Computed values

* In₅GaSe₃S₃ [P3m1, #156], Si at the Ga position, 1/4 substitution: r2SCAN+rVV10 substitutional energy 1.94 eV
* Zr2Cu2Zn [P4/mbm], Li substituting for Zn, 1 in 6: vdW-DF3-opt2 (remark: doubtful: it includes the strain energy of another functional's geometry) substitutional energy 0.97 eV
* BaAu₂Sn [P6₃/mmc, #194], Ge at the Sn position, 1/8 substitution: r2SCAN+SOC (remark: doubtful: it includes the strain energy of another functional's geometry) substitutional energy 0.45 eV
* Ag₂CdSnSe₄ [I4̄2m, #121], Bi at the Se position, 1/20 substitution: AM05 (remark: doubtful: it includes the strain energy of another functional's geometry) substitutional energy 1.46 eV
* LaIrO₄ [P2₁/c, #14], Co at the Ir position, 1/4 substitution: N12 (remark: doubtful: it includes the strain energy of another functional's geometry) substitutional energy 0.68 eV
* LaCuIrGe2 [I-4m2], Pd substituting for Ir, 1 in 5: r2SCAN+rVV10 substitutional energy -0.55 eV
* Ti₃S₅Te [P3m1, #156], Sb at the Te position, 1/4 substitution: HSE06+D3(BJ) substitutional energy 0.90 eV
* AgZn₂InTe₄ [I4̄2m, #121], Au at the Zn position, 1/8 substitution: r²SCAN substitutional energy 1.44 eV
* hexagonal Ga₂S₃, Br at the S position (site 3 of 3), 1/18 substitution: PET-OMat-S (machine-learned potential) substitutional energy 0.27 eV
* Zr₅Ga₄ [P6₃/mcm, #193], Hg at the Ga position (8-fold site), 1/16 substitution: SevenNet-0 (machine-learned potential) substitutional energy 1.26 eV
* CuPN₂ [I4̄2d, #122], Co at the P position, 1/8 substitution: r²SCAN (remark: doubtful) substitutional energy 2.72 eV
* MgSc2CSb [P2/m], Si substituting for C, 1 in 6: HSE06 (remark: doubtful: it includes the strain energy of another functional's geometry) substitutional energy 2.11 eV
* Mg3Ag4Al [R-3m], Zn substituting for Al, 1 in 4: r2SCAN-L (remark: doubtful: it includes the strain energy of another functional's geometry) substitutional energy 0.07 eV
* Cu₂Sn [P4/nmm, #129], Bi at the Sn position, 1/8 substitution: LDA (remark: doubtful: it includes the strain energy of another functional's geometry) substitutional energy 0.47 eV
* Mg₂Zn₄Se₃Te₃ [Cm, #8], I at the Te position (next to 4 Zn), 1/9 substitution: LDA (remark: doubtful: it includes the strain energy of another functional's geometry) substitutional energy 0.75 eV
* Cd₂HgS₃ [Cm, #8], P at the S position (site 2 of 6), 1/18 substitution: MS-B86bl (remark: doubtful: it includes the strain energy of another functional's geometry) substitutional energy 2.01 eV
* LaTiO₃ [R3̄c, #167], Cl at the O position, 1/18 substitution: MS1 (remark: doubtful: it includes the strain energy of another functional's geometry) substitutional energy 4.66 eV
* Nb₂WTiSi₄ [Pmm2, #25], Ta at the W position, 1/4 substitution: PBEsol substitutional energy -0.53 eV
* L12 TaRh3 [Pm-3m], Mn substituting for Ta, 1 in 8: HSE06 substitutional energy 1.92 eV
* NaTePO₅ [P1̄, #2], S at the O position (site 5 of 5), 1/20 substitution: LDA (remark: doubtful: it includes the strain energy of another functional's geometry) substitutional energy 3.93 eV
* Ba₂ThAg₂Se₅ [C2/m, #12], La at the Ba position, 1/6 substitution: BEEF-vdW (remark: doubtful: it includes the strain energy of another functional's geometry) substitutional energy 0.77 eV
* Ta3B2 [P4/mbm], Nb substituting for Ta (12-fold site), 1 in 24: r2SCAN+SOC substitutional energy 0.07 eV
* Ti₂Sn [P6₃/mmc, #194], Al at the Sn position, 1/12 substitution: HSE06 (remark: doubtful) substitutional energy 0.01 eV
* Ti₂NiAs [P1̄, #2], P at the As position, 1/8 substitution: r²SCAN substitutional energy -0.73 eV
* ZrTi₃V₈ [P3m1, #156], Cr at the vanadium position (site 1 of 4), 1/24 substitution: r2SCAN+rVV10 substitutional energy -0.12 eV
* Mg₃Cd₃S₄Te₂ [P3m1, #156], As at the Te position (next to 3 Cd and 1 Mg), 1/8 substitution: SevenNet-0 (machine-learned potential) substitutional energy 1.05 eV
* Cu2CdGeTe4 [I-42m], Pt substituting for Cu, 1 in 8: mBEEF (remark: doubtful: it includes the strain energy of another functional's geometry) substitutional energy 0.41 eV
* Nb₄Cr₄CN₃ [Amm2, #38], O at the N position (site 2 of 2), 1/6 substitution: OFR2 (remark: doubtful: it includes the strain energy of another functional's geometry) substitutional energy -1.30 eV
* BeHg₃Te₄ [Amm2, #38], Ag at the Hg position (site 2 of 2), 1/12 substitution: PET-MAD-S 1.6 (machine-learned potential) substitutional energy 0.32 eV
* keithconnite (Pd₂₀Te₇), Br at the Te position (12-fold site), 1/14 substitution: r²SCAN (remark: doubtful: it includes the strain energy of another functional's geometry) substitutional energy 1.51 eV
* Mg₃Au [P31m, #157], Ni at the Au position, 1/18 substitution: HSE06 substitutional energy 1.31 eV
* GaSF, Ge at the Ga position in a sheet, 1/12 substitution: PBEsol substitutional energy 1.87 eV